## CoNiCu3 (space group #107), (110) face, 3.5 Å thick
DFT-PBEsol results
work function φ: 4.92 eV

## chalcopyrite silver gallium sulfide (space group #122), In_{Ga} center, In doping level: 10%
r2SCAN+D4 results
calculated largest spacing between adjacent energy levels near the Fermi level: 1.518 eV
calculated energy separation between the highest filled and lowest empty states: 1.518 eV
lab value: undoped AgGaS2 (chalcopyrite, I-42d): band gap = 2.75 eV

## NbW4Mo (space group #156), (11-20) face, 4.5 Å thick
DFT-PBEsol results
work function φ: 4.61 eV

## Ba2TiMoO6 (space group I4/mmm), neutral O vacancy, 30-atom cell, from the pure elements
DFT (r2SCAN) results
E_f: 6.14 eV